Calculated properties

[ωB97X-D3(BJ)] gaseous TaCl(NH2), name: amidochlorotantalum (remark: a ground state's spin is unsure): E_ZPE = 0.685 eV, minimum harmonic frequency ω_min = 96 cm⁻¹, highest harmonic vibrational frequency = 3665 cm⁻¹
[ωB97X-D3(BJ)] gaseous AlF3(PMe3)⁺, doublet, in loosely held pieces, cation of: trifluoro(trimethylphosphine)aluminium: E_ZPE = 3.313 eV
[ωB97X-D3(BJ)] gaseous Si(nBu)Cl2, name: butyldichlorosilicon: E_ZPE = 3.459 eV
[ωB97X-D3(BJ)] gaseous V(OiPr)⁻, quartet, anion of: isopropoxovanadium: E_ZPE = 2.643 eV
[ωB97X-D3(BJ)] gaseous TiOF⁺, singlet, cation of: fluorooxotitanium: E_ZPE = 0.145 eV
[ωB97X-D3(BJ)] gaseous WF3, name: tungsten trifluoride (remark: a ground state's spin is unsure): E_ZPE = 0.155 eV
[ωB97X-D3(BJ)] gaseous SiMe3Cl, name: chlorotrimethylsilane: E_ZPE = 3.081 eV
[ωB97X-D3(BJ)] gaseous MoCl3I⁻, quartet, anion of: trichloroiodomolybdenum: E_ZPE = 0.103 eV, minimum harmonic frequency ω_min = 45 cm⁻¹, highest harmonic vibrational frequency = 396 cm⁻¹
[ωB97X-D3(BJ)] gaseous Ru(allyl)I, name: (allyl)iodoruthenium: E_ZPE = 1.945 eV
[ωB97X-D3(BJ)] gaseous ZrCpBr3⁺, doublet, cation of: tribromo(cyclopentadienyl)zirconium: E_ZPE = 2.358 eV
[ωB97X-D3(BJ)] gaseous Ta(vinyl)Cl4⁻, doublet, anion of: tetrachloro(vinyl)tantalum: E_ZPE = 1.251 eV
[ωB97X-D3(BJ)] gaseous Hf(OEt)⁺, singlet, cation of: ethoxohafnium: E_ZPE = 1.924 eV
[ωB97X-D3(BJ)] gaseous NiI⁻, triplet, anion of: nickel monoiodide (remark: a ground state's spin is unsure): E_ZPE = 0.011 eV, harm. freq. = 179 cm⁻¹
[ωB97X-D3(BJ)] gaseous PH⁺, doublet, cation of: phosphorus monohydride: E_ZPE = 0.150 eV, harm. freq. = 2423 cm⁻¹
[ωB97X-D3(BJ)] gaseous SiBr2I2, name: dibromodiiodosilane: E_ZPE = 0.134 eV, minimum harmonic frequency ω_min = 69 cm⁻¹, highest harmonic vibrational frequency = 505 cm⁻¹
[ωB97X-D3(BJ)] gaseous MoO2Cl(OEt)⁺, doublet, cation of: chloro(ethoxo)dioxomolybdenum (remark: the ion is at best metastable): E_ZPE = 2.026 eV
[ωB97X-D3(BJ)] gaseous Al(CF3)Cl2⁺, doublet, cation of: dichloro(trifluoromethyl)aluminium: E_ZPE = 0.472 eV, minimum harmonic frequency ω_min = 21 cm⁻¹, highest harmonic vibrational frequency = 1381 cm⁻¹
[ωB97X-D3(BJ)] gaseous YH(OEt)2, name: diethoxohydridoyttrium: E_ZPE = 3.927 eV
[ωB97X-D3(BJ)] gaseous AgCl(PH3)⁺, doublet, cation of: chloro(phosphine)silver: E_ZPE = 0.765 eV, minimum harmonic frequency ω_min = 40 cm⁻¹, highest harmonic vibrational frequency = 2556 cm⁻¹
[ωB97X-D3(BJ)] gaseous SbHF2⁺, doublet, rearranged, cation of: difluorohydridoantimony: E_ZPE = 0.353 eV
[ωB97X-D3(BJ)] gaseous In(OiPr), name: isopropoxoindium: E_ZPE = 2.652 eV
[ωB97X-D3(BJ)] gaseous CoCl⁺, quartet, cation of: cobalt monochloride: E_ZPE = 0.031 eV, harm. freq. = 498 cm⁻¹
[ωB97X-D3(BJ)] gaseous CuCp(thf)⁺, doublet, cation of: (cyclopentadienyl)(tetrahydrofuran)copper: E_ZPE = 5.500 eV
[ωB97X-D3(BJ)] gaseous Ru(O)H2, name: dihydridooxoruthenium: E_ZPE = 0.453 eV
[ωB97X-D3(BJ)] gaseous LaCl3(NH3), name: amminetrichlorolanthanum: E_ZPE = 1.109 eV, minimum harmonic frequency ω_min = 37 cm⁻¹, highest harmonic vibrational frequency = 3604 cm⁻¹
[ωB97X-D3(BJ)] gaseous Ph⁺, singlet, cation of: phenyl radical: E_ZPE = 2.342 eV
[ωB97X-D3(BJ)] gaseous AlMe2(SMe), name: (methanethiolato)dimethylaluminium: E_ZPE = 3.023 eV
[ωB97X-D3(BJ)] gaseous MoO2ClBr⁻, doublet, anion of: bromochlorodioxomolybdenum: E_ZPE = 0.220 eV, minimum harmonic frequency ω_min = 94 cm⁻¹, highest harmonic vibrational frequency = 1027 cm⁻¹
[ωB97X-D3(BJ)] gaseous CN, name: cyano radical: E_ZPE = 0.136 eV, harm. freq. = 2189 cm⁻¹
[ωB97X-D3(BJ)] gaseous HfHCl2⁻, singlet, anion of: dichlorohydridohafnium: E_ZPE = 0.128 eV
[ωB97X-D3(BJ)] gaseous Al(vinyl)Cl2, name: dichloro(vinyl)aluminium: E_ZPE = 1.248 eV, minimum harmonic frequency ω_min = 80 cm⁻¹, highest harmonic vibrational frequency = 3213 cm⁻¹
[ωB97X-D3(BJ)] gaseous SbEt3⁺, doublet, cation of: triethylantimony: E_ZPE = 5.372 eV